Formula  System  Method  Remark  Initial-state In 1s binding-energy shift (relative to its element's mean in the defect-free film) [eV]  Initial-state In 1s binding-energy shift (relative to the same atom without the defect) [eV]
non-crystalline In-Zn oxide of metal composition In:Zn = 2:1  In atom (bonded to 5 O; 2.51 Å from the defect) at an O vacancy (charge +2; the missing O was bonded to 3 In and 1 Zn; nearest metals Zn at 2.1 Å, In at 2.4 Å, In at 2.5 Å, In at 3.0 Å and Zn at 3.7 Å)  r2SCAN  not checked against measurements; a learned potential made the glass; includes a lasting rearrangement of the glass; without the cell's charged background, about 0.2 eV higher per unit of positive charge; with the core hole its sign may differ  0.02  0.12
In-Ga-Zn oxide (amorphous, 3:1:2 metal atomic ratio)  In atom (bonded to 6 O; 2.37 Å from the defect) at interstitial H (charge +1; as a hydroxyl; nearest metals In at 2.4 Å, In at 2.4 Å, Ga at 2.4 Å, Zn at 2.6 Å and Zn at 3.2 Å)  r2SCAN  not checked against measurements; a learned potential made the glass; without the cell's charged background, about 0.2 eV higher per unit of positive charge; with the core hole its sign may differ  -0.43  0.05